A (11$\bar{2}$0)-oriented surface of rhombohedral Hf$_2$PSe (space group R3m) (5.4 Å film) was studied in PET-MAD-S 1.6 (machine-learned potential), where its surface formation energy equals 1.42 J/m2. The (10-10) surface of NaLuO2 (space group R-3m) (9.5 Å film) was studied in r2SCAN+D3(BJ) (remark: doubtful: it includes the strain energy of another functional's geometry), where its surface formation energy equals 2.14 J/m2. Within hybrid DFT (HSE06), a (010)-oriented surface of orthorhombic CoAsS (space group Pmn2$_1$) (18.1 Å film) (remark: doubtful: it includes the strain energy of another functional's geometry) is found to have a surface formation energy of 2.06 J/m2. A (010)-oriented surface of orthorhombic Ba$_2$SeTe (space group Pmmn) (10.2 Å film) was studied in HSEsol (remark: doubtful: it includes the strain energy of another functional's geometry), where its surface formation energy equals 0.30 J/m2. The (11-20) surface of Ra2AsI (space group R-3m) (4.9 Å film) was studied in PET-MAD-S 1.6 (machine-learned potential), where its surface formation energy equals 0.37 J/m2. Within PET-MAD-S 1.6 (machine-learned potential), a (100)-oriented surface of BeAg2SnS4 (space group No. 82) (8.4 Å film) is found to have a surface formation energy of 0.82 J/m2. Within DFT-PBEsol, a (010)-oriented surface of monoclinic Ag$_3$Zn$_3$Ga$_2$ (space group C2/m) (8.5 Å film) is found to have a surface formation energy of 0.98 J/m2. The (010) surface of BiIn2GaS6 (space group P21/m) (5.7 Å film) was studied in DFT-PBEsol, where its surface formation energy equals 0.52 J/m2. Within DFT-PBEsol, the (11-20) surface of PtNi3 (space group R-3m) (5.2 Å film) is found to have a surface formation energy of 2.41 J/m2. A (0001)-oriented surface of hexagonal VRh$_3$ (space group P6$_3$/mmc) (10.7 Å film) was studied in OFR2 (remark: doubtful: it includes the strain energy of another functional's geometry), where its surface formation energy equals 2.56 J/m2. Within WC, a (001)-oriented surface of orthorhombic WPt$_2$ (space group Cmcm) (11.3 Å film) (remark: doubtful: it includes the strain energy of another functional's geometry) is found to have a surface formation energy of 2.43 J/m2. Within DFT-PBEsol, the (110) surface of Ta8Rh (space group I4/mmm) (13.6 Å film) is found to have a surface formation energy of 2.89 J/m2. Within hybrid DFT (HSE06), a (010)-oriented surface of orthorhombic Ti$_3$Pt$_2$PdZn$_2$Al (space group Amm2) (19.3 Å film) (remark: doubtful: it includes the strain energy of another functional's geometry) is found to have a surface formation energy of 2.25 J/m2. The (001) surface of Ta (space group Im-3m) (4.9 Å film) was studied in WC (remark: doubtful: it includes the strain energy of another functional's geometry), where its surface formation energy equals 2.69 J/m2. Experiment gives Ta (Im-3m) a mean surface energy of 2.5 J/m² (at the melting point). Within DFT (LDA), a (11$\bar{2}$0)-oriented surface of ZnSiO$_3$ ilmenite (9.5 Å film) (remark: doubtful: it includes the strain energy of another functional's geometry) is found to have a surface formation energy of 1.55 J/m2. A (100)-oriented surface of tetragonal BaMg$_2$Si$_2$ (space group I4/mmm) (9.2 Å film) was studied in MACE-MPA-0 (machine-learned potential), where its surface formation energy equals 0.82 J/m2.